## H at a subsurface interstitial site of Al-terminated Al3Ti(110), 1.4 H atoms/nm², lowest-energy site 2.15–5 Å below the surface
BEEF-vdW on rescaled rev-vdW-DF2 geometries results
remark: the same calculation in rev-vdW-DF2 missed its lab check on pure metals
absorption energy (H taken from gaseous ½ H2, negative if exothermic): 0.28 eV
energy relative to H on the surface: 0.28 eV

## ceria (CeO2), Be(Ce) defect
DD-RSH-CAM results
distance from the Be atom to its nearest neighbour, O (charge -2): 1.55 Å
displacement of the Be atom from the lattice site (charge -2): 1.30 Å

## an extra Rh atom in amorphous Nb2O5, mean over cells' lowest sites
HSE06 on r2SCAN geometries results
remark: not checked against measurements; a learned potential made the glass
transition level above valence band (+3/+1): 2.82 eV
transition level above valence band (+1/-1): 3.56 eV

## 2H-stacked MoSe2 (P63/mmc) in which bromine substitutes for 1% of the selenium atoms (impurity density 3.2×10²⁰ cm⁻³), layered bulk crystal, periodic neutral dopants, pristine r2SCAN+rVV10 cell, no SOC
TASK on r2SCAN+rVV10 geometries results
remark: not checked against measurements; its carriers are neither clearly free nor bound
magnetic moment per dopant: 0.96 μB
magnetic moment on Br: 0.03 μB
magnetic moment on Br's neighbors: 0.92 μB

## reaction Ni(CH2CHCH2)2* → Ni(CH2CHCH2)(CH2CCH2)* + H* on Ni-terminated δ-Ni2Si(100) (axes b < a < c) precovered with 8.6 SiCl per nm², surface cell area 1.05 nm²
RPBE//rev-vdW-DF2 results
remark: the surface itself rearranges; the layer rearranges into a lower form than its reference; an adsorbed state may be short-lived; the layer has a lower arrangement that the search missed; the layer rearranges into a higher form than its reference, and a lower one may exist; the barrier may be too low, as DFT didn't follow the whole path
reverse activation barrier from the separately adsorbed products: 4.08 eV

## amorphous SiO2 with 4.1 OH per nm², etch step (*O)2SiF2 + HF(g) → (*O)SiF3 + *OH (HF breaking the Si-O back bond, with a neighbouring group of the surface as the proton's relay), at a site where one Si atom starts bonded to F at 1.58, F at 1.58, O at 1.59, O at 1.61 Å, 1.45 nm² cell
ωB97M-V//r2SCAN+rVV10 results
remark: r2SCAN+rVV10 missed its lab check on barriers; one patch of a glass that a learned potential made; one site of one small amorphous model; the surface is metastable, as it has a lower form
reverse barrier: 2.36 eV

## decomposition of surface-bound CH3CH2I to surface-bound C2H5 and I on Ir(111) with 2.9 coadsorbed PF3 per nm², surface cell area 1.03 nm²
harmonic transition-state theory on r2SCAN+rVV10//rev-vdW-DF2 results
remark: the same calculation in rev-vdW-DF2 missed its lab check on clean surfaces' barriers
log10 of the forward rate constant in s⁻¹ (200 °C): 6.6
log10 of the forward rate constant in s⁻¹ (300 °C): 7.6
log10 of the forward rate constant in s⁻¹ (400 °C): 8.4
log10 of the backward rate constant in s⁻¹ (300 °C, per site at unit coverages): -4.3

## Ge (Fd-3m), brittle cleavage parallel to the (111) crystallographic plane, cut across the 2.46 Å interlayer gap
PBEsol on rescaled r2SCAN geometries results
remark: not checked against measurements
relaxed work of separation (both faces together, in the 1×1 cell): 2.45 J/m²
rigid work of separation (both faces together, unrelaxed): 2.46 J/m²
peak traction (in rigid separation, estimated at r2SCAN's peak opening): 16.4 GPa

## SiH2Cl2* dissociation to SiH2Cl* + Cl* on the (111) face of Si-terminated CoSi2 carrying 1.8 PF3 per nm², surface cell area 1.12 nm²
optB88-vdW//rev-vdW-DF2 results
remark: the same calculation in rev-vdW-DF2 missed its lab check on clean surfaces' barriers
activation barrier from the adsorbed reactant: 0.81 eV
reverse activation barrier from the separately adsorbed products: 1.26 eV
energy of the transition state relative to the gas-phase reactant: 0.26 eV

## the reaction Rh(acac)(CO)2* → Rh(CO)2* + acac* on Rh(111) precovered with 3.8 CO per nm², 1.57 nm² cell, acac: acetylacetonate
rev-vdW-DF2 results
Rh-O distance in the transition state (breaking bond): 2.60 Å
magnitude of the transition state's imaginary frequency (rigid slab): 59 cm-1
net Bader charge on the adsorbate in the transition state: -0.60 e
zero-point correction to the forward barrier: -0.05 eV

## monoclinic ZrO2 (P21/c), Co(Zr) defect, charge -1, spin 2, about C1 symmetry, nucleus: O with 3 Zr at 2.11 to 2.21 Å and 1 Co at 2.33 Å, 2.33 Å from the atom with the most spin
PBEsol on HSE06 geometries results
isotropic ¹⁷O hyperfine coupling a: -7.94 MHz
axial ¹⁷O hyperfine coupling b (A∥ = a + 2b): -2.44 MHz
quadrupole coupling eQVzz/h of ¹⁷O: -1.44 MHz
net spin on the atom (in its Voronoi cell): 0.052 electrons

## layered hexagonal (held flat) Al0.75Sc0.25N with Mg on 8.33% of the cation sites and Ti on 8.33% of the cation sites, stress-free, one quasi-random Al28Sc12Ti4Mg4N48 cell
r2SCAN+rVV10 results
remark: not checked against measurements
energy relative to the wurtzite phase: 44.3 meV per formula unit

## the gas-phase abstraction Cu(Me-amd) + CH3 → Cu(CH3NC(CH2)NCH3) + CH4, Me-amd: N,N'-dimethylacetamidinate
ωB97X-D3(BJ) results
reaction entropy at 298 K and 1 bar: -14.4 J/(mol K)
zero-point contribution to the reaction enthalpy: 3.6 kJ/mol

## amorphous oxide with a metal composition of In:Ga:Zn = 5:1:3, O atom (bonded to 4 In; 2.79 Å from the defect) at an O vacancy holding two H (charge 0; as two H on metals; the missing O was bonded to 2 In and 2 Zn; nearest metals In at 2.1 Å, Zn at 2.3 Å, In at 2.4 Å, Zn at 2.6 Å and Zn at 3.7 Å)
DFT-r2SCAN results
remark: not checked against measurements; a learned potential made the glass; with the core hole its sign may differ
initial-state O 1s binding-energy shift (relative to its element's mean in the defect-free film): -0.22 eV
initial-state O 1s binding-energy shift (relative to the same atom without the defect): -0.08 eV

## unmodified AlN (10-10) surface, ordered monolayer of the thiol C12H23F3S (R-SH → RS* + H*, R = 12,12,12-trifluorododecyl, H* on a surface anion), molecular coverage 4.32 nm⁻², 2 per periodic cell
rev-vdW-DF2 results
remark: this kind of calculation missed its lab check; such tilts were far too large
mean tilt of the tails from the surface normal: 41 degrees

## the gas-phase protolysis SiH2I2 + CH3CH(CH3)OH → SiH2IOCH(CH3)2 + HI
CCSD(T)//ωB97X-D3(BJ) results
reaction enthalpy at 298 K: -31.4 kJ/mol

## a-Ga-Zn-O (cation ratio Ga:Zn = 1:1), Ga atom (bonded to 4 O; 3.73 Å from the defect) at an O vacancy (charge 0; the missing O was bonded to 2 Ga and 1 Zn; nearest metals Ga at 1.5 Å, Ga at 1.7 Å, Ga at 3.5 Å, Ga at 3.6 Å and Zn at 3.6 Å)
LAK on r2SCAN geometries results
remark: such values missed their lab check; a learned potential made the glass; includes a lasting rearrangement of the glass
quadrupole coupling C_Q of ⁷¹Ga: 13.9 MHz

## antipolar orthorhombic (Pbca) Hf0.5Zr0.5O2 doped with 12.5 cat.% La, charge-compensated by oxygen vacancies on 3.12% of the O sites, polar-phase (001) in-plane lattice, ε∥ = +2%, this phase in its lowest-energy epitaxial orientation, single quasirandom Hf14Zr14La4O62 supercell
HSE06 on r2SCAN+rVV10 geometries results
remark: not checked against measurements; the polar phase is strongly distorted
highest filled level relative to the polar Pca21 film's (aligned at the anions): -0.01 eV
lowest empty level relative to the polar Pca21 film's (aligned at the anions): 0.06 eV

## pristine Ru(0001) slab, band of the rock of CH3 bonded to N (the 2nd highest in wavenumber of 3 such; one mode per cell) at the reacting site before the step NMe2* + H* → HNMe2 (earlier: HNMe2 dissociates at a bond to H), cell area 1.0 nm²
r2SCAN+rVV10 results
remark: not checked against measurements
infrared intensity (per cell, field normal to the surface): 0.0 km/mol

## HfZrO4 (Pc), C on O's site next to Ga on Hf's site, polar orthorhombic phase, Hf and Zr in alternate (001) planes, charge 0, spin 1/2, on the O site with 2 Hf and 1 Zr at a mean 2.11 Å, about C1 symmetry
PBEsol on HSE06 geometries results
remark: this charge is never the stable one
net spin on all the C atoms: 0.70 electrons
net spin on all the Ga atoms: 0.01 electrons
net spin on all the Hf atoms: 0.02 electrons
net spin on all the O atoms: 0.23 electrons
net spin on all the Zr atoms: 0.03 electrons

## zinc-blende ZnTe, Zn-site B, 1×10²⁰ cm⁻³ of defects in the +1 charge state, neglecting phonon-carrier scattering
HSE06 (partly with r2SCAN force constants) + T-matrix and Boltzmann transport results
remark: the same calculation in r2SCAN missed its lab check on dopants that give free carriers; the defect's scattering is probably a little low
lattice thermal conductivity at 200 K: 20.1 W/(m K)
lattice thermal conductivity at 400 K: 10.3 W/(m K)
lattice thermal conductivity at 600 K: 6.56 W/(m K)

## the gas-phase dissociative electron attachment e⁻ + MgCp(OtBu) → MgCp⁻ + OtBu
ωB97M-V//ωB97X-D3(BJ) results
remark: not checked against measurements
thermochemical threshold energy at 0 K: 3.17 eV

## bixbyite In2O3 (Ia-3), As on O's site, charge +2, spin 1/2, about C1 symmetry, nucleus: O with 1 As at 1.79 Å and 2 In at 2.23 to 2.24 Å, 1.79 Å from the atom with the most spin
DFT-HSE06 results
remark: this charge is never the stable one
isotropic ¹⁷O hyperfine coupling a: -9.10 MHz
axial ¹⁷O hyperfine coupling b (A∥ = a + 2b): -15.0 MHz
quadrupole coupling eQVzz/h of ¹⁷O: -7.03 MHz
field-gradient asymmetry η: 0.78
net spin on the atom (in its Voronoi cell): 0.079 electrons
net s spin on the atom (in its PAW sphere): 0.002 electrons

## a-In-Zn-O (cation ratio In:Zn = 1:5), O atom (bonded to 4 Zn; 3.41 Å from the defect) at an O vacancy (charge +2; the missing O was bonded to 1 In and 3 Zn; nearest metals Zn at 2.0 Å, Zn at 2.2 Å, Zn at 2.5 Å, In at 2.6 Å and In at 3.3 Å)
HSE06 on r2SCAN geometries results
remark: such values missed their lab check; a learned potential made the glass
quadrupole coupling C_Q of ¹⁷O: 2.19 MHz

## rutile TiO2 (P42/mnm), Ta on Ti's site, charge 0, spin 1/2, about C2v symmetry, nucleus: Ta with 6 O at 1.96 to 1.99 Å, part of the defect, 8.86 Å from the atom with the most spin
PBEsol on HSE06 geometries results
remark: the defect's images may have set the spin's place
net spin on the atom (in its Voronoi cell): 0.003 electrons

## HfO2 in the polar orthorhombic phase (space group Pca2_1, No. 29) with uncompensated V_O on 3.12% of O sites, biaxially strained (0%) (111) film, Hf32O62 cell, single-domain polarization reversal passing through the tetragonal phase
DFT-r2SCAN results
remark: not checked against measurements
switching barrier: 82.4 meV per formula unit
energy of the reversed state relative to the start, with the dopants left in place: 0.0 meV per formula unit
spontaneous polarization (half the charge switched along c): 53.2 μC/cm²

## gaseous Hmmp, name: 1-methoxy-2-methyl-2-propanol
G0W0@ωB97X-D3(BJ)//ωB97X-D3(BJ) results
binding energy of occupied level 13 (counted from the highest, with levels of like energy grouped): 19.0 eV

## C (Fd-3m), Ag on C's site, charge +1, spin 1, about C3v symmetry, nucleus: C with 4 C at 1.53 to 1.56 Å, 2.55 Å from the atom with the most spin, mean of 3 alike
DFT-HSE06 results
principal ¹³C hyperfine value (smallest in size): 4.88 MHz
principal ¹³C hyperfine value (middle in size): 6.30 MHz
principal ¹³C hyperfine value (largest in size): 6.79 MHz
core-polarization part of the isotropic ¹³C hyperfine coupling: -1.03 MHz

## theta-Al2O3 (C2/m), Si(Al)-V(O) associate, charge 0, at a 3-fold site of O, C1 symmetry, atom: the defect's Si, with 3 O and 1 Al as neighbours
DFT-r2SCAN results
single-atom (Einstein) wavenumber (stiffest axis, with all other atoms held): 535 cm-1
single-atom (Einstein) wavenumber (middle axis, with all other atoms held): 510 cm-1
single-atom (Einstein) wavenumber (softest axis, with all other atoms held): 419 cm-1

## ZnO (P63mc) with Ge on 2.08% of the Zn sites (8.8×10²⁰ cm⁻³), periodic array of neutral dopants, at the undoped r2SCAN lattice, site symmetry 3m, no spin-orbit coupling
HSE06 on r2SCAN geometries results
remark: not checked against measurements
number of free electrons per dopant: 2
computed band gap of the undoped host: 2.513 eV

## SiC (P63mc), wurtzite, uniaxial tension along [0001], all other stress components relaxed
DFT-r2SCAN results
transverse strain (along [2-1-10], at 15% tensile strain): -0.3 %
transverse strain (along [2-1-10], at 16.2% tensile strain): -0.3 %
transverse strain (along [2-1-10], at 17.5% tensile strain): -0.3 %

## subsurface N_i beneath Al/Rh-terminated RhAl(110), 1.3 N atoms/nm², lowest-energy site 2.15–4.3 Å below the surface
rev-vdW-DF2 results
height of N above the clean surface's top atoms: -3.20 Å
distance from N to the nearest Al: 1.82 Å
distance from N to the nearest Rh: 2.14 Å
Bader charge of N: -1.60 e